{"formula": "Ba2Cu3Ag", "sg": "Cm", "xc": "optB88-vdW", "remark": "doubtful: it includes the strain energy of another functional's geometry", "ΔH_mix relative to BaAg2 (P6/mmm) and BaCu2 (P6/mmm) [meV per atom]": 11.42}